Relaxed structures from a DFT study of Ag substituting for Ni at the Σ3 (111)[1-10] symmetric tilt grain boundary in CsCl-type NiAl

They can include metastable forms and reference structures, such as a clean host or a free molecule. Learned potentials proposed many of the starting structures, and made any amorphous part.

A bicrystal and its third vector (AgAl64Ni63), relaxed in r2SCAN:
128
Lattice="8.0999 0 -0.0001 4.05 7.0148 -0.0001 -0.0004 -0.0002 27.2298" pbc="T T T"
Al 1.017 0.588 0
Al 5.067 0.587 0
Al 3.042 4.096 0
Al 7.093 4.096 0
Ni 5.067 2.926 1.18
Ni 9.118 2.926 1.18
Ni 7.092 6.434 1.18
Ni 11.143 6.433 1.18
Al 3.043 1.757 1.757
Al 7.092 1.757 1.757
Al 5.067 5.264 1.757
Al 9.117 5.264 1.758
Ni 1.018 0.588 2.577
Ni 5.067 0.588 2.578
Ni 3.043 4.095 2.578
Ni 7.092 4.095 2.578
Al 5.068 2.926 3.525
Al 9.118 2.928 3.524
Al 7.094 6.433 3.524
Al 11.142 6.433 3.524
Ni 3.044 1.757 4.286
Ni 7.093 1.758 4.286
Ni 5.068 5.264 4.286
Ni 9.118 5.265 4.29
Al 1.018 0.588 5.101
Al 5.068 0.589 5.112
Al 3.044 4.095 5.112
Al 7.092 4.095 5.112
Ni 5.068 2.926 5.983
Ni 9.118 2.925 5.979
Ni 7.092 6.435 5.979
Ni 11.145 6.435 5.979
Al 3.046 1.759 6.78
Al 7.09 1.759 6.78
Al 5.068 5.261 6.78
Al 9.118 5.264 6.77
Ni 1.018 0.588 7.552
Ni 5.068 0.582 7.591
Ni 3.038 4.098 7.591
Ni 7.098 4.098 7.591
Al 5.068 2.926 8.452
Al 9.118 2.925 8.455
Al 7.092 6.434 8.455
Al 11.144 6.434 8.455
Ni 9.118 5.264 9.24
Ni 3.041 1.756 9.272
Ni 7.095 1.756 9.272
Ni 5.068 5.266 9.272
Al 1.018 0.588 9.977
Al 5.068 0.576 10.051
Al 3.033 4.101 10.051
Al 7.103 4.101 10.051
Ni 5.069 2.927 10.966
Ni 9.119 2.927 11.01
Ni 7.094 6.433 11.01
Ni 11.143 6.433 11.011
Al 3.125 1.804 11.764
Al 7.013 1.804 11.764
Al 5.069 5.171 11.764
Al 9.119 5.265 11.772
Ni 5.069 0.577 12.427
Ni 3.034 4.101 12.427
Ni 7.103 4.101 12.427
Ag 1.019 0.588 12.505
Al 5.068 2.926 13.623
Al 9.118 3.062 13.669
Al 7.211 6.366 13.669
Al 11.026 6.366 13.67
Ni 5.068 0.588 14.826
Ni 3.044 4.095 14.827
Ni 7.093 4.095 14.826
Ni 1.018 0.588 14.944
Al 3.045 1.758 15.412
Al 7.091 1.758 15.413
Al 5.068 5.262 15.413
Al 9.118 5.264 15.48
Ni 5.068 2.926 16.219
Ni 9.118 2.919 16.251
Ni 7.087 6.437 16.251
Ni 11.149 6.437 16.251
Al 1.018 0.588 17.239
Al 5.068 0.589 17.182
Al 3.044 4.094 17.182
Al 7.091 4.094 17.182
Ni 3.047 1.759 17.957
Ni 7.087 1.759 17.957
Ni 5.067 5.258 17.957
Ni 9.117 5.264 17.971
Al 5.067 2.926 18.773
Al 9.117 2.926 18.783
Al 7.092 6.433 18.783
Al 11.142 6.433 18.783
Ni 5.067 0.59 19.64
Ni 3.045 4.093 19.64
Ni 7.09 4.093 19.64
Ni 1.017 0.587 19.67
Al 3.044 1.757 20.45
Al 7.091 1.757 20.45
Al 5.067 5.263 20.45
Al 9.117 5.264 20.452
Ni 5.068 2.926 21.25
Ni 9.118 2.925 21.255
Ni 7.092 6.434 21.255
Ni 11.144 6.434 21.255
Al 1.017 0.588 22.126
Al 5.067 0.588 22.116
Al 3.043 4.095 22.116
Al 7.092 4.095 22.116
Ni 3.044 1.758 22.944
Ni 7.091 1.758 22.944
Ni 5.068 5.262 22.944
Ni 9.118 5.264 22.936
Al 5.067 2.926 23.705
Al 9.117 2.927 23.706
Al 7.093 6.433 23.706
Al 11.141 6.433 23.706
Ni 1.017 0.587 24.652
Ni 5.067 0.589 24.651
Ni 3.043 4.094 24.65
Ni 7.09 4.094 24.651
Al 3.041 1.757 25.475
Al 7.092 1.756 25.475
Al 5.067 5.264 25.475
Al 9.117 5.264 25.47
Ni 5.067 2.926 26.048
Ni 9.117 2.926 26.048
Ni 7.092 6.432 26.048
Ni 11.141 6.432 26.048

A bicrystal and its third vector (AgAl32Ni31), relaxed in r2SCAN:
64
Lattice="4.05 0 0 0 7.0147 -0.0099 0.0001 -0.0382 27.3459" pbc="T T T"
Al 3.039 4.097 -0.005
Ni 1.015 2.925 1.174
Ni 3.04 6.433 1.175
Al 3.04 1.757 1.751
Al 1.015 5.263 1.754
Ni 1.015 0.588 2.572
Ni 3.04 4.095 2.571
Al 1.015 2.927 3.519
Al 3.04 6.431 3.519
Ni 3.04 1.756 4.276
Ni 1.015 5.262 4.282
Al 1.015 0.587 5.098
Al 3.04 4.093 5.107
Ni 1.016 2.923 5.976
Ni 3.041 6.431 5.976
Al 3.041 1.758 6.766
Al 1.016 5.259 6.767
Ni 1.015 0.582 7.559
Ni 3.04 4.098 7.591
Al 1.016 2.926 8.452
Al 3.041 6.431 8.455
Ni 3.04 1.752 9.242
Ni 1.016 5.267 9.245
Al 1.016 0.577 9.995
Al 3.041 4.103 10.057
Ni 1.016 2.919 10.993
Ni 3.041 6.419 11.026
Al 3.041 1.844 11.687
Al 1.016 5.173 11.744
Ni 3.041 4.093 12.471
Ag 1.016 0.577 12.563
Al 1.016 3.038 13.727
Al 3.041 6.251 13.816
Ni 3.041 4.018 14.918
Ni 1.016 0.494 15.024
Al 3.041 1.683 15.506
Al 1.016 5.187 15.585
Ni 1.016 2.842 16.326
Ni 3.041 6.366 16.377
Al 1.016 0.516 17.335
Al 3.041 4.017 17.284
Ni 3.041 1.688 18.064
Ni 1.016 5.187 18.084
Al 1.016 2.851 18.885
Al 3.041 6.36 18.9
Ni 3.04 4.016 19.744
Ni 1.015 0.515 19.773
Al 3.04 1.683 20.56
Al 1.015 5.187 20.565
Ni 1.016 2.85 21.362
Ni 3.04 6.36 21.368
Al 1.015 0.513 22.234
Al 3.04 4.019 22.224
Ni 1.015 5.186 23.05
Ni 3.04 1.683 23.057
Al 1.015 2.852 23.815
Al 3.04 6.357 23.816
Ni 1.015 0.513 24.762
Ni 3.04 4.018 24.76
Al 3.04 1.68 25.587
Al 1.015 5.188 25.583
Ni 1.015 2.85 26.157
Ni 3.04 6.356 26.157
Al 1.015 0.549 27.341

A bicrystal and its third vector (AgAl16Ni15), relaxed in r2SCAN:
32
Lattice="4.05 0 -0.0001 2.025 3.5074 0 -0.0004 0 27.7046" pbc="T T T"
Ni 5.066 2.927 1.165
Al 3.041 1.758 1.744
Ni 1.015 0.589 2.562
Al 5.065 2.927 3.512
Ni 3.04 1.758 4.262
Al 1.015 0.589 5.09
Ni 5.065 2.927 5.971
Al 3.04 1.758 6.743
Ni 1.014 0.589 7.572
Al 5.064 2.927 8.453
Ni 3.039 1.758 9.205
Al 1.014 0.589 10.038
Ni 5.064 2.927 10.995
Al 3.039 1.758 11.621
Ag 1.014 0.589 12.738
Al 5.065 2.927 14.201
Ni 1.016 0.589 15.283
Al 3.041 1.758 15.904
Ni 5.066 2.927 16.706
Al 1.016 0.589 17.643
Ni 3.041 1.758 18.427
Al 5.066 2.927 19.236
Ni 1.016 0.589 20.105
Al 3.041 1.758 20.912
Ni 5.066 2.927 21.707
Al 1.016 0.589 22.579
Ni 3.041 1.758 23.397
Al 5.066 2.927 24.161
Ni 1.016 0.589 25.113
Al 3.041 1.758 25.926
Ni 5.065 2.927 26.505
Al 1.016 0.589 27.689
